Calculated properties

| formula | space group | case | functional | result |
|---|---|---|---|---|
| double perovskite LiLa$_{2}$MoO$_{6}$ | - | - | HSE06 | calculated largest E$_{g}$ near the Fermi energy 2.172 eV; calculated gap between the highest occupied and lowest unoccupied levels 1.544 eV; maximum local spin moment 0.561 μB |
| ordered TiIn$_{0.8}$Ga$_{0.2}$ | P4/mmm | (110) slab, 6.2 Å thick film | PET-OMat-S (machine-learned potential) | specific surface energy 1.2 J m⁻² |
| ScPtGaAl | Cmc2$_{1}$ | (110) slab, 11.5 Å thick film | MACE-MPA-0 (machine-learned potential) | specific surface energy 1.7 J m⁻² |
| Ni$_{6}$Zn$_{2}$C | Fm$\bar{3}$m | neutral vacancy on the zinc sublattice, cell size N$_{atoms}$ = 36 | vdW-DF3-opt1 | density of electronic states g(E) within roughly 0.4 eV on either side of the Fermi level 0.832 states/eV per atom |